* W(110) (clean surface), H2 adsorbed on a full inhibitor layer of (dimethylamino)trimethylsilane (bound by SiMe3(NMe2) → SiC5H14N* + ½ H2; 2.0 per nm²), cell footprint 1.48 nm²: r2SCAN+rVV10 shortest H_mol···H_surf contact 2.53 Å, Bader net charge of the adsorbate 0.00 e
* Cu(100), with half a layer of Cl in fourfold hollows (c(2×2)), reaction Ru(tmm)(CO)3 → C7H5O3Ru* + H* (by C-H scission, on the surface's metal atoms; Ru(tmm)(CO)3 = tricarbonyl(trimethylenemethane)ruthenium), 1.01 nm² cell, gas at 10 Pa: transition-state theory on rev-vdW-DF2//r2SCAN+rVV10 (remark: this method missed its lab check on sticking probabilities; a higher saddle may lie on the way; with estimated vibrations) log10 k_fwd (k_fwd in s⁻¹, adsorbed reactant) at 250 °C -11.9
* Ru(0001) (clean surface), reaction C11H19O2* + H2O → Hthd + OH* at a full inhibitor layer of 2,2,6,6-tetramethyl-3,5-heptanedione (enol) (bound by Hthd → C11H19O2* + ½ H2; 1.9 per nm²), cell footprint 1.57 nm²: r2SCAN+rVV10 (remark: the reference surface relaxed to a lower form) net Bader charge of the reacting H atom at the TS 0.64 e
* NH-covered TiN(111) with one group on every site that the next nitrogen layer would occupy, reaction Ru(dmbd)(CO)3 → Ru(dmbd)(CO)2* + CO (Ru(dmbd)(CO)3 = tricarbonyl(2,3-dimethylbutadiene)ruthenium), cell footprint 0.93 nm², gas pressure set to 10 Pa: transition-state theory on r2SCAN+rVV10 (remark: this method missed its lab check on sticking probabilities; a product has no bond to the surface, and might desorb; the saddle may be that of another motion) log10(k_−1/s⁻¹) for the reverse step at 250 °C 9.8
* β-Si3N4(0001) with 6.0 OH and 6.0 NH per nm², carrying the product of O-H* + Ru(cymene)(chd) → O-Ru(cymene)(chd·H)*, reaction Ru(cymene)(chd·H)* + H2 → Ru(chd·H)(H2)* + cymene, 1.50 nm² cell: rev-vdW-DF2//r2SCAN+rVV10 (remark: not checked against measurements; a lower path may exist; from a constrained structure, not a true saddle; the slab has a lower form) activation energy E_a referenced to the adsorbed state 1.63 eV, energy of the transition state with respect to the separated reactants 1.54 eV
* amorphous SiO2 at 4.1 OH per nm² with surface O-WCl4* formed via O-H* + WCl5 → O-WCl4* + HCl, H2 adsorbed, cell footprint 1.45 nm²: r2SCAN+rVV10 (remark: one patch of a glass that a learned potential made; the precursor's own reaction is doubtful; the slab has a lower form) closest approach of the molecule's H to any surface Cl atom 3.14 Å, Bader net charge of the adsorbate 0.00 e
* wurtzite CoO(0001) with 5.7 bridging OH per nm² (a model of native cobalt oxide), reaction Ru(acac)2(CO)2 → RuC12H14O6* (in which the surface's O-H bond parts; Ru(acac)2(CO)2 = bis(acetylacetonato)dicarbonylruthenium), cell footprint 1.40 nm², gas pressure set to 10 Pa: transition-state theory on optB88-vdW//r2SCAN+rVV10 (remark: r2SCAN+rVV10 missed its lab check on sticking probabilities; a lower, reacted state exists; the product can fall back, so it assumes a further step that takes 1 s; this method nearly closes the oxide's gap) log10(r_net / s⁻¹) per site at 150 °C, competing reactions neglected -0.6, log10(r_net / s⁻¹) per site at 250 °C, competing reactions neglected -3.0, log10(r_net / s⁻¹) per site at 350 °C, competing reactions neglected -5.2, log10(r_net / s⁻¹) per site at 450 °C, competing reactions neglected -6.7
* Si(100)-(2×1), with one OH and one H on each dimer, and every OH on the same side of the row, tetrakis(ethylmethylamido)hafnium adsorbed, 1.18 nm² cell, gas at 10 Pa: transition-state theory on optB88-vdW//r2SCAN+rVV10 (remark: not checked against measurements; crowded by its periodic images) log10(θ) at adsorption-desorption equilibrium for the intact molecule, 250 °C, reactions ignored -4.4
* amorphous MoO3 with 4.1 OH per nm² (a model of molybdenum's native oxide), tricarbonyl(trimethylenemethane)ruthenium adsorbed on a full inhibitor layer of butylphosphonic acid (bound by BuPO3H2 + OH* → PC4H10O3* + H2O; 3.4 per nm²), less one molecule per cell,, 1.46 nm² cell, gas at 10 Pa: transition-state theory on r2SCAN+rVV10 (remark: not checked against measurements; a structure isn't fully relaxed; one patch of a glass that a learned potential made; the reference layer relaxed to a lower form; with estimated vibrations) log10(θ) at adsorption-desorption equilibrium for the intact molecule, 250 °C, reactions ignored -8.6
* amorphous HfO2 with 6.7 OH per nm², reaction O-H* + MoCp2H2 → O-MoH(C5H5)2* + H2 (MoCp2H2 = bis(cyclopentadienyl)dihydridomolybdenum), 1.19 nm² cell, gas at 10 Pa: transition-state theory on rev-vdW-DF2//r2SCAN+rVV10 (remark: this method missed its lab check on sticking probabilities; one patch of a glass that a learned potential made; with estimated vibrations) Arrhenius activation energy of the reaction from the adsorbed state at 250 °C 1.96 eV, log10 k_fwd (k_fwd in s⁻¹, adsorbed reactant) at 250 °C -5.4, log10(k_−1/s⁻¹) for the reverse step at 250 °C 3.4, base-10 logarithm of the reactive sticking coefficient, 250 °C -13.3